[DFT (r2SCAN)] amorphous InGaZnO4 (cooled at 270 K/ps), O atom (neighbours Zn at 1.99 Å (which has 4 O), Zn at 2.03 Å (4 O), Ga at 2.09 Å (5 O), In at 2.19 Å (6 O); 3.19 Å from the defect) at an O vacancy holding two H (charge 0; as two H on metals; the missing O was bonded to 1 In, 1 Ga and 2 Zn; nearest metals Ga at 1.9 Å, Zn at 2.1 Å, Zn at 3.1 Å, In at 3.3 Å and In at 3.4 Å) (remark: such values missed their lab check; a learned potential made the glass; includes a lasting rearrangement of the glass): ¹⁷O quadrupole coupling C_Q (eQV_zz/h) = -2.39 MHz, η (EFG) = 0.68